compound  symmetry  method  mixing energy relative to MgO2 and CaO2 in the Pa-3 structure [meV/atom]
Ca3MgO8  R-3  HSE06  26.77